Simulation summary

## CoAg2Al3 (space group P3m1), uniaxial strain ∥ [1-100]: -3%
DFT (PBE) results
⟨ε_⊥⟩: 1.147 %